{"compound": "Mg grain-boundary diffusion in the (112̄2)[11̄00] symmetric tilt GB of HCP Ru", "method": "r2SCAN meta-GGA", "remark": "this method missed its lab check", "Em of the Mg–vacancy complex on Ru sites, ∥ [11̄00] [eV]": 2.23, "Em of the Mg–vacancy complex on Ru sites, ∥ [112̄3̄] [eV]": 1.70}